Q: What does r2SCAN + SOC give for holes in SrZnAs₂O₇ [P2₁/c, #14] (remark: The holes are so heavy that they may hop rather than move in bands, which the calculation assumes)?
A: The Seebeck coefficient (1e+18 cm⁻³ doping, 900 K) is 833 μV K⁻¹, the Seebeck coefficient (1e+19 cm⁻³ doping, 900 K) is 635 μV K⁻¹, the Seebeck coefficient (1e+20 cm⁻³ doping, 900 K) is 436 μV K⁻¹ and the Seebeck coefficient (1e+21 cm⁻³ doping, 900 K) is 237 μV K⁻¹.

Task: estimate the r2SCAN+rVV10 and r2SCAN result for In₇AlAs₈ [F4̄3m, #216].
Answer: averaged LO-phonon energy ELO 30 meV

Q: What does HSE06 + SOC give for free carriers (electrons) in antiperovskite Sc₃AlC [Pm3̄m, #221]?
A: The maximum power factor divided by relaxation time at 300 K is 3.4 ×10¹⁰ W/(m K² s), the maximum power factor divided by relaxation time at 600 K is 9.0 ×10¹⁰ W/(m K² s) and the maximum power factor divided by relaxation time at 900 K is 18 ×10¹⁰ W/(m K² s).

Q: What does r²SCAN give for ZnBeS₂ [I4̄2d, #122] (remark: signs depend on the cell's orientation)?
A: The r63^el is -0.86 pm/V and the r41^el is -0.88 pm/V.

Task: estimate the HSE06 result for cesium hexachlorogermanate [Fm3̄m, #225].
Answer: ε_inf 2.84, refractive index (RI) 1.69, double refraction 0.000, normal-incidence reflectance below the band gap 0.065 and electronic polarisability 23.7 Å³ per formula unit
Experiment gives Cs2GeCl6 (Fm-3m) a refractive index of 1.68 (I1_1, at 589 nm).

Task: estimate the r²SCAN result for AgCuCdSiS₄ [I4̄, #82] (remark: signs depend on the cell's orientation).
Answer: piezoelectric coefficient e14 0.32 C/m², piezoelectric coefficient e15 -0.05 C/m², piezoelectric coefficient e31 -0.01 C/m² and piezoelectric coefficient e36 0.24 C/m²

Task: estimate the HSE06 + SOC result for free carriers (electrons) in Ba₃SnO [Imma, #74].
Answer: maximum power factor per unit relaxation time (PF/τ) for Seebeck magnitudes ≥ 100 μV/K at 600 K 10 ×10¹⁰ W/(m K² s) and maximum power factor per unit relaxation time (PF/τ) for Seebeck magnitudes ≥ 100 μV/K at 900 K 22 ×10¹⁰ W/(m K² s)

Q: What does r2SCAN+U give for K₄Fe₂O₅ [P2₁/c, #14]?
A: The magnetic moment per atom is 0.00 μB per atom.

Task: estimate the HSE06 + SOC result for free carriers (electrons) in strontianite (strontium carbonate) [Pnma, #62].
Answer: Seebeck coefficient (1e+18 cm⁻³ doping, 300 K) -487 μV K⁻¹, Seebeck coefficient (1e+19 cm⁻³ doping, 300 K) -292 μV K⁻¹, Seebeck coefficient (1e+20 cm⁻³ doping, 300 K) -119 μV K⁻¹ and Seebeck coefficient (1e+21 cm⁻³ doping, 300 K) -29 μV K⁻¹

Q: What does r²SCAN give for alpha-lead orthovanadate (remark: signs depend on the cell's orientation)?
A: The nonlinear optical coefficient d16 is 4.42 pm/V, the nonlinear optical coefficient d22 is -4.06 pm/V, the nonlinear optical coefficient d14 is -1.69 pm/V and the nonlinear optical coefficient d23 is -0.30 pm/V.

Task: estimate the r2SCAN+U result for CoInF₆ [P1̄, #2].
Answer: maximum phonon frequency 632 cm-1, highest Γ-point LO phonon wavenumber 632 cm-1, average phonon frequency 276 cm-1, first-moment Debye temperature 529 K, largest phonon DOS gap 21 cm-1 and zero-point energy (ZPE) 51.3 meV/atom

Q: What does HSE06 + SOC give for electrons in Mg2Sn2AsP3 [C2]?
A: The Seebeck coefficient (1e+18 cm⁻³ doping, 900 K) is -501 μV K⁻¹, the Seebeck coefficient (1e+19 cm⁻³ doping, 900 K) is -322 μV K⁻¹, the Seebeck coefficient (1e+20 cm⁻³ doping, 900 K) is -221 μV K⁻¹ and the Seebeck coefficient (1e+21 cm⁻³ doping, 900 K) is -140 μV K⁻¹.

Task: estimate the r2SCAN + SOC result for holes in SrMgH₄ [Cmc2₁, #36].
Answer: maximum power factor divided by relaxation time at 300 K 7.6 ×10¹⁰ W/(m K² s), maximum power factor divided by relaxation time at 600 K 20 ×10¹⁰ W/(m K² s) and maximum power factor divided by relaxation time at 900 K 34 ×10¹⁰ W/(m K² s)

Task: estimate the r2SCAN+rVV10 result for HfTiS6 [Pm].
Answer: √⟨u²⟩ per Cartesian component for Hf at 0 K 0.031 Å, √⟨u²⟩ per Cartesian component for Ti at 0 K 0.043 Å and √⟨u²⟩ per Cartesian component for S at 0 K 0.052 Å

Q: What does r²SCAN give for hexagonal Gd2O2S [P-3m1]?
A: The maximum phonon frequency is 543 cm-1, the highest Γ-point LO phonon wavenumber is 529 cm-1, the average phonon frequency is 261 cm-1, the first-moment Debye temperature is 501 K, the largest phonon DOS gap is 0 cm-1 and the zero-point energy (ZPE) is 48.6 meV/atom.

Q: What does r2SCAN+rVV10 and r2SCAN give for Sr5P4 [Cmce]?
A: The valence-band Fröhlich constant is 1.72, the hole-polaron binding energy Eb is 51 meV, the effective mass of the hole polaron is 1.3 m0 and the averaged LO-phonon energy ELO is 28 meV.